Simulation summary

a free-standing (111) film of 2 cation layers cut from polar orthorhombic (Pca21) Hf0.5Zr0.5O2, polar axis c, Hf and Zr in alternate planes, with 4 H2O taken up on each face per 45 Å² cell | r²SCAN on r²SCAN+rVV10 geometries (remark: the same calculation in r2SCAN+rVV10 missed its lab check; includes the effect of the field from its faces' net charge) | binding energy per adsorbed H2O relative to the pristine film (negative for favorable binding) -1.135 eV
unsupported 6-cation-layer (001) slab cleaved from ferroelectric o-ZrO2 (Pca21), polar axis along c, N substituted for O on the positive face and F for O on the negative face, 1 of each per 27 Å² cell | HSE06 on r²SCAN+rVV10 geometries (remark: not checked against measurements; rough, as the bare film leaves this phase) | energy change from the bare film (per pair of charges put on the faces, taking up HF and NH3 and giving off H2O, negative if favorable) 1.886 eV
a free-standing (100) film of 8 cation layers cut from tetragonal (P42/nmc) HfO2, indexed on a 3.6 × 3.6 × 5.2 Å cell, with 1 × (O replaced by NH) on each face per 37 Å² cell | LDA on r²SCAN+rVV10 geometries (remark: not checked against measurements; the film left that phase as it relaxed, and what it became depends on the search; rough, as the bare film leaves this phase) | substitution energy relative to the clean slab, per O replaced by NH, with NH3 as reactant and H2O as by-product (negative if exothermic) 1.093 eV